First-principles data

Crystal, Space group, System, Functional, DOS within ~0.4 eV of EF [states/eV per atom]
Au3Cu7, P-1, "neutral copper antisite on the gold site (next to 2 Au and 10 Cu), periodic cell with 30 atoms", HSE06, 0.224
Ti6FeIn2, P-62m, -, HSE06, 0.724